{"formula": "Mn substituting for Cu at the (101)[010] symmetric tilt grain boundary in θ-CuAl2", "case": "4.34 solute atoms per nm²", "xc": "r2SCAN + Landauer transport", "remark": "this method missed its lab check on pure metals' clean boundaries; a lower structure of the clean boundary exists; the solute hardly binds there; the solute's site lies off the boundary plane; the functionals differ widely on the added resistance; what a magnetic solute adds depends strongly on the functional; the functionals differ on the solute's moment; may not be converged", "spin-up resistance-area product [fΩ m²]": 1.69, "spin-down resistance-area product [fΩ m²]": 2.21}